Simulation summary

compound & symmetry & method & result \\
\hline
Ba3Ta2VO9 & #164 & r2SCAN+U shifted to the HSE06 gap & index of refraction at 589 nm for light polarized perpendicular to the c-axis 2.61; real part of the refractive index for E ∥ c at 589 nm 2.72 \\
SrBiFeTiO6 & #146 & r2SCAN+U shifted to the HSE06 gap & index of refraction at 589 nm for light polarized perpendicular to the c-axis 2.42; real part of the refractive index for E ∥ c at 589 nm 2.33 \\
Bi4CdSe7 & #164 & r2SCAN+rVV10 shifted to the HSE06 gap & index of refraction at 589 nm for light polarized perpendicular to the c-axis 5.42; real part of the refractive index for E ∥ c at 589 nm 4.95 \\
Na6Mn3Cl14 & #143 & r2SCAN+U+rVV10 shifted to the HSE06 gap & index of refraction at 589 nm for light polarized perpendicular to the c-axis 1.82; real part of the refractive index for E ∥ c at 589 nm 1.77 \\
Rb2CuNiCl6 & I4/mmm & r2SCAN+U shifted to the HSE06 gap & index of refraction at 589 nm for light polarized perpendicular to the c-axis 2.27; real part of the refractive index for E ∥ c at 589 nm 1.90 \\
CaReO4Cl·2H2O & Cmcm & r2SCAN shifted to the HSE06 gap & refractive index along the a axis at 589 nm 1.81; refractive index nb at 589 nm 1.81; real part of the refractive index for E ∥ c at 589 nm 1.80 \\
PbTcI6 & #12 & r2SCAN+rVV10 shifted to the HSE06 gap & refractive index at 12° from [001] at a wavelength of 589 nm 2.97; refractive index nb at 589 nm 3.23; n (λ = 589 nm, E at 12° to a) 3.25 \\
Tl2TbErSe4 & #10 & r2SCAN+rVV10 shifted to the HSE06 gap & refractive index nb at 589 nm 2.93; refractive index along the a axis at 589 nm 2.93; n(589 nm, E ⊥ ab) 3.06 \\
KCrHfS4 & #6 & r2SCAN shifted to the HSE06 gap & n(589 nm, E ⊥ ab) 2.36; refractive index along the a axis at 589 nm 2.89; refractive index nb at 589 nm 2.98 \\
LiAg2CeCl8 & #10 & r2SCAN+rVV10 shifted to the HSE06 gap & n (λ = 589 nm, E at 35° to a) 1.49; refractive index nb at 589 nm 1.64; refractive index at 31° from [001] at a wavelength of 589 nm 2.08 \\
Pu(BF4)3 & #176 & r2SCAN shifted to the HSE06 gap & index of refraction at 589 nm for light polarized perpendicular to the c-axis 1.39; real part of the refractive index for E ∥ c at 589 nm 1.40 \\
Ce2ICl5 & #6 & r2SCAN+U shifted to the HSE06 gap & n (λ = 589 nm, E at 3° to a) 1.87; n(589 nm) nearly ⊥ ab 1.90; refractive index nb at 589 nm 1.93 \\
GeMoO4 & #109 & r2SCAN+U shifted to the HSE06 gap & index of refraction at 589 nm for light polarized perpendicular to the c-axis 2.01; real part of the refractive index for E ∥ c at 589 nm 1.92 \\
K5NaO2Cl2 & #38 & r2SCAN+rVV10 shifted to the HSE06 gap & refractive index along the a axis at 589 nm 1.65; refractive index nb at 589 nm 1.66; real part of the refractive index for E ∥ c at 589 nm 1.66 \\
CsCaBi & #129 & r2SCAN shifted to the HSE06 gap with spin–orbit coupling & index of refraction at 589 nm for light polarized perpendicular to the c-axis 3.44; real part of the refractive index for E ∥ c at 589 nm 3.41 \\
Pb3TiO5 & #4 & r2SCAN shifted to the HSE06 gap & refractive index at 24° from [001] at a wavelength of 589 nm 2.27; n (λ = 589 nm, E at 27° to a) 2.35; refractive index nb at 589 nm 2.35 \\